Computed values

* orthorhombic CdAl₂O₄ in Imma, (001) biaxial strain, ε = +3%: HSE06 volume 10.9 Å³/atom
* trigonal P₂Se₃ in P-3m1: HSE06+D3(BJ) volume 19.6 Å³/atom
* hexagonal Hf₄RuAlC₂ in P-6m2: PET-OMat-S (machine-learned potential) bulk modulus 152 GPa
* rhombohedral CH₆F₆N₃As in R-3m, pressure: 1.5 GPa: r²SCAN+rVV10 theoretical smallest direct gap 3.934 eV
* CdVO3 in I4/mcm: WC (remark: doubtful: it includes the strain energy of another functional's geometry) formation energy -1.94 eV/atom
* hexagonal Kr in P6₃/mmc: PET-OMat-S+D3(BJ) (machine-learned potential) shear modulus (Hill average) 1.01 GPa, Young's modulus (Hill average) 2.80 GPa, energy relative to the fcc structure 0.35 meV/atom, Poisson's ratio (Hill average) 0.383
* monoclinic GaAlBAs₃ in Cm: r²SCAN hole mass (harmonic mean over directions) 0.194 m_e, shear modulus (Hill average) 60.68 GPa, Young's modulus (Hill average) 148.3 GPa, Poisson's ratio (Hill average) 0.222, Vickers hardness (empirical estimate) 9.163 GPa
* Fe2TlSe2 in I4/mmm: GGA-PBEsol net magnetic moment 1.11 μB/atom
* orthorhombic Co₃Rh₃Pt₂ in Pmm2: SOGGA density of states within about 0.2 eV of the Fermi level 1.167 states/eV per atom, spin polarisation near the Fermi level -17.39 %, largest spin moment on one atom 1.964 μB
* rhombohedral Cu₂MoCl₆ in R-3: TM net magnetic moment 0.22 μB/atom
* triclinic Mg₄ZnSSe₄ in P1, -3% uniaxial deformation along [001], cell otherwise fixed: HSE06 theoretical smallest direct gap 3.531 eV, hole mass (harmonic mean over directions) 0.549 m_e, energy relative to the unstrained cell 6.443 meV/atom, uniaxial stress, positive in tension -2.677 GPa
* orthorhombic MgIrRuFeC in Pmmm: HSE06 (remark: not the ground state) theoretical band gap 0.00 eV